Calculated properties

formula; space group; system; method; remark; result
zincblende ZnS(110) surface with one H₂S adsorbed per surface Zn atom and 1/3 of the molecules dissociated to SH + H; -; "band of the bend of SH bonded to three Zn (mixed with the rock of SH2 bonded to Zn; bend of SH bonded to Zn; 5 modes per cell), 1.2 nm² surface cell"; rev-vdW-DF2; not checked against measurements; infrared intensity per cell for polarization perpendicular to the surface 4.7 km/mol
reaction MoO2(acac)* → MoO(acac)* + O* on Mo(321); -; acac: acetylacetonate; RPBE//rev-vdW-DF2; -; intrinsic activation energy of the surface step, from the adsorbed reactant 0.11 eV
AlAs; -; vanadium-for-aluminum substitution, neutral defect with 2 unpaired electrons, concentration 1 × 10²⁰ cm⁻³; PBEsol (partly with r2SCAN force constants) + T-matrix and Boltzmann transport; "the same calculation in r2SCAN missed its lab check; leaves out scattering by the defect's spin or reorientation"; "mean phonon-defect scattering rate τ⁻¹ at a frequency of 0.5 THz 0.020 ns⁻¹; mean phonon-defect scattering rate τ⁻¹ at a frequency of 1 THz 0.38 ns⁻¹; mean phonon-defect scattering rate τ⁻¹ at a frequency of 1.5 THz 2.6 ns⁻¹; mean phonon-defect scattering rate τ⁻¹ at a frequency of 2 THz 18 ns⁻¹; mean phonon-defect scattering rate τ⁻¹ at a frequency of 3 THz 38 ns⁻¹; mean phonon-defect scattering rate τ⁻¹ at a frequency of 4 THz 33 ns⁻¹"
gas-phase reaction TiCp(NMe2)3 + SiH4 → TiCpH(NMe2)2 + SiH3(NMe2); -; -; PBE0-D3(BJ); -; "absolute value of the TS imaginary frequency 247 cm^-1; TS Si-H bond distance (cleaving bond) 1.607 Å; TS Ti-N bond distance (cleaving bond) 2.249 Å; forming Ti-H bond length in the transition state 1.874 Å; forming N-Si bond length in the transition state 1.922 Å"
substrate-free HfO₂ film 5 cation layers thick, cut parallel to the (101) plane of the tetragonal P42/nmc crystal; -; (a, b, c) = (3.6, 3.6, 5.2) Å for indexing, 2:1 F-for-O exchange on both faces, 2 O replaced per face per 45 Å² cell; r2SCAN on r2SCAN+rVV10 geometries; "not checked against measurements; it may have no barrier to the lower form; only metastable"; "surface energy (mean of both faces, relative to the crystal and free HF and H2O at 0 K) -0.32 J m-2; ΔE vs. bulk m-phase (P21/c) and free HF and H₂O at 0 K 59.6 meV per cation; reaction energy relative to the bare film per O replaced by 2 F, consuming HF and releasing H₂O (negative if favorable) -2.275 eV; absolute value of the vacuum-level discontinuity across the film 0.02 eV"
O vacancy close to the Ge(001)/Al₂O₃ interface; -; 0.4 Å into the amorphous Al2O3 from interface 1, the upper (001) face of Ge against Al2O3, total charge 0, reaction: among the atoms of the O vacancy + H2, a step that breaks Ge-H, Ge-H and Al-O and forms Ge-H, Ge-H, Ge-O, O-Al, Al-O and Al-H; HISS; "one path at one site in one model; a more direct path may be much lower; not checked against measurements"; E_TS − E(site⁰) − E(H₂, gas) 1.95 eV
low-density a-InGaZnO₄ (ρ = 5.24 g/cm³); -; O atom (bonded to 1 In and 2 Ga at 1.83 to 2.17 Å), pristine structure from quench run 3; HSE06 on r2SCAN geometries; "such values missed their lab check; a learned potential made the glass; the sign means little, as η is near 1"; ¹⁷O NMR quadrupolar coupling parameter C_Q 5.17 MHz
amorphous Al₃O₃N network; -; reaction Al-O + H2O → Al-OH + H-O of one molecule with one Al-O bond, for one typical Al–O bond of length 1.79 Å, Al bound to 2 O and 2 N, departing O bound to 3 Al, Al–O–Al angles of 89° and 131° to this bond; transition-state theory on r2SCAN+rVV10; "not checked against measurements; a learned potential made the glass; other bonds change too; the search is unsure in glasses with a metal; includes the molecule's move from another atom, where it may react more easily; rough, as the saddle's unstable mode wasn't resolved; the attacked bond doesn't fully break; no tunnelling or back reaction"; "log10 rate coefficient (s⁻¹, molecule already at the bond, 400 °C) 8.4; log10 rate coefficient (s⁻¹, molecule already at the bond, 900 °C) 10.3"
P-doped Σ3 (112)[11̄0] symmetric tilt grain boundary of fcc Ir; -; interstitial segregant, 2.76 atoms/nm² of boundary; PBEsol + Landauer transport; "the same calculation in r2SCAN missed its lab check on pure metals' clean boundaries; may not be converged"; "ΔRA relative to the clean boundary -0.108 fΩ m²; specific resistance (resistance × area) 0.455 fΩ m²; average reflection probability R 47.8 %; area-normalised Landauer conductance, G/A 1.050 ×10¹⁵ S/m²"
4H-SiC; P6₃mc; Tiᵢ, overall spin moment 0 μB when the defect charge is +4, 1 μB when it is +3; r2SCAN; "an unsure charge correction; one charge would lose its carrier to a band; such values missed their lab check"; emission FWHM at 0 K for electron capture in charge state +4 0.36 eV
gas-phase reaction Ti(C5Me5)Cl3 → Ti(C5Me5)Cl2 + Cl; -; -; r2SCAN-D4//PBE0-D3(BJ); -; bond dissociation enthalpy at 298 K 393.7 kJ/mol
bare Cu(111) slab; -; "surface Cu atom (bonded to 9 Cu, and to O of the adsorbate; 0.1 Å above the adsorbate-free surface's top heavy atom; one of 3 alike) beside adsorbed atomic O, areal coverage of 1.14 per square nanometer"; r2SCAN ΔSCF on r2SCAN+rVV10 geometries; -; "Cu 2p3/2 binding energy (referenced to the Fermi level, calibrated to one measured line) 932.39 eV; E_B(Cu 2p3/2) − E_B(substrate Cu 2p3/2) -0.41 eV; ΔBE_initial(Cu 2p3/2) vs. substrate peak -0.12 eV; Cu 2p3/2 XPS shift due to final-state effects, measured from the substrate's own peak -0.29 eV"